Calculations on MnCu5Ga2 (space group P4/mmm) with r²SCAN yield a maximum ρλ over the transport axes of 27.5 ×10⁻¹⁶ Ω m².

With r²SCAN+rVV10, we obtain for In6GaBi4 (space group P-6m2) a maximum ρλ over the transport axes of 27.5 ×10⁻¹⁶ Ω m².

Calculations on monoclinic La-Ce-Ru-Sn compound LaCeRu2Sn2 (space group Cm) with r²SCAN yield a maximum ρλ over the transport axes of 68.8 ×10⁻¹⁶ Ω m².

With r²SCAN, we obtain for tetragonal Cu2AgSiSe4 (space group I-42m) a maximum ρλ over the transport axes of 28.2 ×10⁻¹⁶ Ω m².